Calculated properties

With transition-state theory on rev-vdW-DF2//r2SCAN+rVV10, we obtain for the reaction O-H* + LaCp3 → O-La(C5H5)2* + CpH (LaCp3 = tris(cyclopentadienyl)lanthanum) at a full inhibitor layer of (dimethylamino)trimethylsilane (bound by SiMe3(NMe2) + H* → SiC3H9* + C2H7N; 2.5 per nm²), less one molecule per cell, on amorphous HfO2 with 6.7 OH per nm² (1.19 nm² cell, gas at 10 Pa) (remark: not checked against measurements; one patch of a glass that a learned potential made; with estimated vibrations) a Arrhenius activation energy of the reaction from the adsorbed state (250 °C) of 1.09 eV, a log10 of the rate constant of the reaction from the adsorbed state in s⁻¹ (250 °C) of 2.6, a log10 of the reverse rate constant in s⁻¹ (250 °C) of 8.2 and a log10 of the reaction probability per collision (250 °C) of -6.6.
Calculations on the reaction [C4H9S]* + MoCl5 → Cl* + [C4H9S]MoCl4 at a full inhibitor layer of butanethiol (bound by BuSH → C4H9S* + ½ H2; 6.1 per nm²) on clean tungsten (110) surface (1.48 nm² periodic slab, gas held at 10 Pa) with transition-state theory on optB88-vdW//r2SCAN+rVV10 (remark: not checked against measurements; each molecule is taken to wait as the bound ion; from a constrained structure, not a true saddle; the adsorbed precursor is ionized, so this holds only at about one per cell; the top may be a constrained point on the way into the layer; with estimated vibrations) yield a Arrhenius activation energy of the reaction from the adsorbed state (400 °C) of 3.48 eV and a log10 of the rate constant of the reaction from the adsorbed state in s⁻¹ (400 °C) of -14.3.
Calculations on the reaction [C6H5S]* + HfCl4 → Cl* + [C6H5S]HfCl3 at a full inhibitor layer of benzenethiol (bound by PhSH → C6H5S* + ½ H2; 5.4 per nm²) on clean copper (111) surface (1.48 nm² periodic slab, gas held at 10 Pa) with transition-state theory on optB88-vdW//r2SCAN+rVV10 (remark: not checked against measurements; from a constrained structure, not a true saddle; the top may be a constrained point on the way into the layer; with estimated vibrations) yield a Arrhenius activation energy of the reaction from the adsorbed state (250 °C) of 1.14 eV, a log10 of the rate constant of the reaction from the adsorbed state in s⁻¹ (250 °C) of 1.7, a log10 of the reverse rate constant in s⁻¹ (250 °C) of 8.2 and a log10 of the reaction probability per collision (250 °C) of -11.1.
Calculations on the reaction MoCl5 → MoCl4* + Cl* at a full inhibitor layer of pyridine (bound by pyridine → C5H4N* + ½ H2; 4.5 per nm²) on clean (100) surface of TiN (1.78 nm² periodic slab, gas held at 10 Pa) with transition-state theory on r2SCAN+rVV10 (remark: not checked against measurements; each molecule is taken to wait as the bound ion; from a constrained structure, not a true saddle; its electronic state is in doubt; the adsorbed precursor is ionized, so this holds only at about one per cell; the top may be a constrained point on the way into the layer; with estimated vibrations) yield a Arrhenius activation energy of the reaction from the adsorbed state (400 °C) of 0.54 eV and a log10 of the prefactor of the reaction from the adsorbed state in s⁻¹ (400 °C) of 10.8.
With transition-state theory on r2SCAN+rVV10, we obtain for the reaction Ru(EtCp)2 → C14H17Ru* + H* (by C-H scission; Ru(EtCp)2 = bis(ethylcyclopentadienyl)ruthenium) at a full inhibitor layer of pinacolborane (bound by HBpin → BC6H12O2* + ½ H2; 2.5 per nm²) on clean ruthenium (0001) surface (1.57 nm² periodic slab, gas held at 10 Pa) (remark: not checked against measurements; with estimated vibrations) a Arrhenius activation energy of the reaction from the adsorbed state (250 °C) of 1.46 eV, a log10 of the prefactor of the reaction from the adsorbed state in s⁻¹ (250 °C) of 12.8, a log10 of the rate constant of the reaction from the adsorbed state in s⁻¹ (250 °C) of -1.2, a log10 of the reverse rate constant in s⁻¹ (250 °C) of 6.5 and a log10 of the reaction probability per collision (250 °C) of -14.3.
Calculations on the reaction O-H* + Ru(EtCp)2 → O-Ru(EtCp)* + EtCpH (Ru(EtCp)2 = bis(ethylcyclopentadienyl)ruthenium) at a full inhibitor layer of phenylphosphonic acid (bound by PhPO3H2 + OH* → PC6H6O3* + H2O; 3.4 per nm²), less one molecule per cell, on amorphous SiO2 with 4.1 OH per nm² (1.45 nm² cell, gas at 10 Pa) with transition-state theory on HSE06-D3(BJ)//r2SCAN+rVV10 (remark: not checked against measurements; from a constrained structure, not a true saddle; one patch of a glass that a learned potential made; the slab has a lower form; with estimated vibrations) yield a Arrhenius activation energy of the reaction from the adsorbed state (250 °C) of 2.58 eV, a log10 of the rate constant of the reaction from the adsorbed state in s⁻¹ (250 °C) of -13.8 and a log10 of the reaction probability per collision (250 °C) of -25.3.